Computed values

LiBa2CuAs2 [P-6m2] by DFT (PBEsol) (remark: doubtful: two programs disagree under PBEsol) -> directionally averaged lattice thermal conductivity κL at 300 K 2.014 W m⁻¹ K⁻¹, 300 K lattice thermal conductivity (LTC) transverse to the c axis 2.063 W m⁻¹ K⁻¹, lattice thermal conductivity κL along c at 300 K 1.916 W m⁻¹ K⁻¹, isotropic average of the lattice thermal conductivity tensor at 300 K in the absence of isotopic disorder 2.026 W m⁻¹ K⁻¹
c-In2O3 by HSE06 hybrid DFT -> computed band-gap energy 2.60 eV [experimental value: optical gap 3.75 eV (cubic bixbyite)]
Cd3Zn4Se7 [R3m], -1% biaxial strain in the (0001) plane by Stillinger-Weber (force field) -> volume per atom 24.4 Å³ per atom
YTi2 [R-3m] by optPBE-vdW -> volume per atom 21.6 Å³ per atom
cubic Laves phase Be2Cu by DFT (PBEsol) -> volume per atom 8.7 Å³ per atom
CdSc2ZrO [P4/mmm] by MACE-MPA-0 (machine-learned potential) -> bulk modulus K 102 GPa
MoAuAl [I4mm], on the lattice of NbAuAl by DFT (PBEsol) -> basal-plane ρλ 8.392 10⁻¹⁶ Ω m², ρλ product along [001] 22.80 10⁻¹⁶ Ω m²
TiNbAl2 [Pmn2_1] by DFT (PBEsol) -> bulk modulus K 137 GPa
CuAl4GaO8 [R3m] by HSE06 hybrid DFT -> volume per atom 9.4 Å³ per atom
MgTaN2 [I4_1/amd] by HSE06 hybrid DFT (remark: without LO-TO splitting) -> highest-frequency Γ mode without LO–TO splitting 602 cm⁻¹
InGaPSb [Pmn2_1] by DFT-LDA -> computed band-gap energy 0.00 eV
Ba2LaZrO6 [C2/m], -2.4% uniaxial strain along [010] by optB86b-vdW -> density of electronic states g(E) within roughly 0.2 eV on either side of the Fermi level 1.044 states/eV per atom